Simulation summary

| compound | space group | theory | result |
|---|---|---|---|
| C12H12CuN12 | C2/c | r2SCAN+rVV10 | nearest neighbours (C–H) 1.08 Å; nearest neighbours (N–N) 1.16 Å; nearest neighbours (C–N) 1.32 Å; nearest neighbours (C–C) 1.39 Å; nearest neighbours (Cu–N) 1.93 Å |
| CaOHF | Pmn2_1, no. 31 | r²SCAN | nearest neighbours (O–H) 0.97 Å; nearest neighbours (H–F) 1.87 Å; nearest neighbours (Ca–F) 2.32 Å |
| SnCl4·3H2O | P2_1/c, no. 14 | r2SCAN+rVV10 | nearest neighbours (O–H) 0.97 Å; nearest neighbours (Sn–O) 2.14 Å; nearest neighbours (H–Cl) 2.18 Å; nearest neighbours (Sn–Cl) 2.36 Å |
| V4TiCoO12 | C2, no. 5 | r2SCAN+U | nearest neighbours (V–O) 1.68 Å; nearest neighbours (Ti–O) 1.89 Å; nearest neighbours (Co–O) 2.08 Å |
| Mn2EuP2 | P-3m1, no. 164 | r²SCAN | nearest neighbours (Mn–P) 2.40 Å; nearest neighbours (Eu–P) 3.00 Å |
| InSr11P9 | Iba2, no. 45 | r2SCAN+rVV10 | nearest neighbours (P–P) 2.26 Å; nearest neighbours (In–P) 2.65 Å; nearest neighbours (Sr–P) 2.90 Å |
| Pd5Pt2Zn2 | Cc | r²SCAN | nearest neighbours (Pd–Pt) 2.70 Å; nearest neighbours (Pd–Zn) 2.70 Å; nearest neighbours (Pt–Pt) 2.70 Å; nearest neighbours (Pt–Zn) 2.71 Å; nearest neighbours (Pd–Pd) 2.72 Å |
| Y4SiN3 | P63/mmc | r²SCAN | nearest neighbours (Y–N) 2.38 Å; nearest neighbours (Y–Si) 3.01 Å |
| Ba4Bi3CuO12 | Im-3m | r²SCAN | nearest neighbours (Bi–O) 2.11 Å; nearest neighbours (Cu–O) 2.14 Å; nearest neighbours (Ba–O) 3.00 Å |
| C24H40N2O4 | P-1, no. 2 | r2SCAN+rVV10 | nearest neighbours (H–N) 1.04 Å; nearest neighbours (C–H) 1.08 Å; nearest neighbours (C–O) 1.26 Å; nearest neighbours (C–C) 1.39 Å |
| RhLiSe2 | P-3m1, no. 164 | r²SCAN | nearest neighbours (Rh–Se) 2.52 Å; nearest neighbours (Li–Se) 2.74 Å |
| C8H11N5O3 | P-1 | r2SCAN+rVV10 | nearest neighbours (H–N) 1.02 Å; nearest neighbours (C–H) 1.08 Å; nearest neighbours (C–O) 1.23 Å; nearest neighbours (C–N) 1.32 Å |
| TiO2 | P3121 | r²SCAN | nearest neighbours (Ti–O) 1.81 Å |
| Al9Mn3Ge | P6_3/mmc, no. 194 | r²SCAN | nearest neighbours (Mn–Al) 2.44 Å; nearest neighbours (Mn–Ge) 2.48 Å |
| Sc2Ti3TaN6 | C2/m | r²SCAN | nearest neighbours (Ti–N) 2.14 Å; nearest neighbours (Ta–N) 2.17 Å; nearest neighbours (Sc–N) 2.19 Å |
| SnTcBr6 | C2/m | r2SCAN+rVV10 | nearest neighbours (Tc–Br) 2.52 Å; nearest neighbours (Sn–Br) 2.88 Å |
| FeP2O7 | C2/m, no. 12 | r2SCAN+U | nearest neighbours (P–O) 1.50 Å; nearest neighbours (Fe–O) 1.91 Å |
| ZnGe2P | Pmm2, no. 25 | r²SCAN | nearest neighbours (Ge–P) 2.31 Å; nearest neighbours (Zn–P) 2.35 Å; nearest neighbours (Ge–Ge) 2.46 Å |
| CoAuAl2 | P4/mmm | r²SCAN | nearest neighbours (Co–Al) 2.51 Å; nearest neighbours (Au–Al) 2.72 Å |
| BaMgSn | Pnma | r²SCAN | nearest neighbours (Mg–Sn) 3.03 Å; nearest neighbours (Ba–Mg) 3.56 Å |
| CaAgW2O8 | P-1 | r²SCAN | nearest neighbours (W–O) 1.75 Å; nearest neighbours (Ag–O) 2.09 Å; nearest neighbours (Ca–O) 2.29 Å |
| SnNiKS3 | P2_1/m, no. 11 | r²SCAN | nearest neighbours (Ni–S) 2.26 Å; nearest neighbours (Sn–S) 2.56 Å; nearest neighbours (K–S) 3.26 Å |
| Np3ScK4S8 | R-3m, no. 166 | r2SCAN+rVV10 | nearest neighbours (Sc–S) 2.67 Å; nearest neighbours (Np–S) 2.80 Å; nearest neighbours (K–S) 3.15 Å |
| Cs2PaMo3O12 | R-3m | r²SCAN | nearest neighbours (Mo–O) 1.91 Å; nearest neighbours (Pa–O) 2.17 Å; nearest neighbours (Cs–O) 3.32 Å |
| ZnBa4O | Cmcm, no. 63 | r²SCAN | nearest neighbours (Ba–O) 2.50 Å; nearest neighbours (Ba–Zn) 3.48 Å |
| PuLi5Se4 | Immm, no. 71 | r²SCAN | nearest neighbours (Li–Se) 2.56 Å; nearest neighbours (Pu–Se) 2.89 Å |
| VAlCa2O6 | P2_1/c, no. 14 | r²SCAN | nearest neighbours (V–O) 1.87 Å; nearest neighbours (Al–O) 1.89 Å; nearest neighbours (Ca–O) 2.35 Å |
| CuPtSc2 | P4/mmm, no. 123 | r²SCAN | nearest neighbours (Sc–Cu) 2.82 Å; nearest neighbours (Sc–Pt) 2.82 Å |
| CsLi2N3H6 | Cmcm, no. 63 | r2SCAN+rVV10 | nearest neighbours (N–H) 1.02 Å; nearest neighbours (Li–N) 2.05 Å; nearest neighbours (Cs–N) 3.20 Å |
| Ag3Cr(NH3)6(CN)6·2H2O | P-1, no. 2 | r2SCAN+rVV10 | nearest neighbours (O–H) 0.97 Å; nearest neighbours (N–H) 1.02 Å; nearest neighbours (C–N) 1.16 Å; nearest neighbours (Ag–C) 2.04 Å; nearest neighbours (Cr–N) 2.07 Å |
| Sn2AuNiBa | P4/nmm, no. 129 | r²SCAN | nearest neighbours (Ni–Sn) 2.58 Å; nearest neighbours (Au–Sn) 2.83 Å; nearest neighbours (Ba–Sn) 3.52 Å |
| Ni2YLaGe2 | P-3m1, no. 164 | r²SCAN | nearest neighbours (Ni–Ge) 2.37 Å; nearest neighbours (Y–Ni) 3.03 Å; nearest neighbours (La–Ge) 3.21 Å |